Simulation summary

With r2SCAN+rVV10//rev-vdW-DF2, we obtain for Zr(cyclo[C(CH2)CHCHCHCH])(MeCp) adsorbed on Si-terminated ZrSi2(021) (axes c < a < b) (remark: the same calculation in rev-vdW-DF2 missed its lab check) a formation energy w.r.t. Zr(s) + CH4(g) + H2(g) of 10.35 eV.

Calculations on O interstitial in amorphous In-Ga-Zn-O (In:Ga:Zn = 1:3:2) (at a site where it rests at charge 0 as a peroxide ion, with O bonded to Ga at 1.94 Å, Ga at 2.12 Å, and O bonded to Zn at 2.02 Å, Ga at 2.16 Å, Zn at 2.19 Å, Fermi level at the conduction band minimum, against ½O2) with r2SCAN meta-GGA (remark: a learned potential made the glass; not checked against measurements, and a related check on crystals missed; a single hole may be bound too weakly; one site in one model; a lower form of another sort isn't counted) yield a charged-state formation energy (q = -1) of -0.79 eV.

Calculations on an O vacancy close to the o-HfO2(100)/a-SiO2 heterointerface (4.4 Å into the amorphous SiO2 from interface 1, at a site bonded to 2 Si, Fermi level at the VBM of orthorhombic HfO2, against O2 molecules) with HSE06 hybrid DFT (remark: one site in one model; not converged with the cell's size; not checked against measurements) yield a ΔHf (q = +2) of -2.52 eV.

With r2SCAN meta-GGA, we obtain for a Si vacancy near the interface of SiO2 on Si0.75Ge0.25(001) strained to Si (5.0 Å into the Si0.75Ge0.25 from interface 1, at a site bonded to 1 Ge + 3 Si, Fermi level at the VBM of Si0.75Ge0.25, against Si) (remark: one site in one model; not converged with the cell's size; not checked against measurements) a ΔHf (q = +1) of 3.43 eV and a ΔHf (q = -1) of 3.40 eV.

With HSE06 hybrid DFT, we obtain for an O vacancy in amorphous In-La oxide (In:La = 5:1) (mean over 3 sites with 4 In around the O site, Fermi level at the conduction band minimum, against ½O2) (remark: a learned potential made the glass; not checked against measurements) a charged-state formation energy (q = +2) of 2.72 eV.

With RPBE//rev-vdW-DF2, we obtain for CHN(CH)CH2CHN on Co/Si-terminated CoSi2(110) (remark: the same calculation in rev-vdW-DF2 missed its lab check) a formation energy E_f with respect to gaseous CH4, NH3 and H2 of 7.30 eV.

Calculations on interstitial O near the amorphous-SiO2-on-amorphous-InGaZnO4 interface (model 2) (4.0 Å into the amorphous InGaZnO4 from interface 2, bonded to 2 In + 1 Zn at charge +1, bonded to 2 In + 1 Zn at charge -2, Fermi level at the VBM of amorphous InGaZnO4, against O2 molecules) with HISS (remark: one site in one model; the defect moves or rebonds away from this site; not converged with the cell's size; not checked against measurements) yield a ΔHf (q = -2) of 5.26 eV.

Calculations on an O vacancy near the a-SiO2/monolayer-MoS2 interface (within amorphous SiO2 at 3.5 Å from interface 2, bonded neighbors of site: 2 Si, EF − EV(monolayer MoS2) = 0, vs. molecular O2) with HSE06+D3(BJ) (remark: one site in one model; not checked against measurements) yield a ΔHf (q = 0) of 5.95 eV.